| Formula | Functional | Remark | Hopping barrier along the easiest diffusion direction [eV] |
|---|---|---|---|
| a single Ni adatom on Pt(111) under 3% of biaxial tension | r2SCAN+rVV10 | not checked against measurements; the slab's magnetism may be an artefact | 0.238 |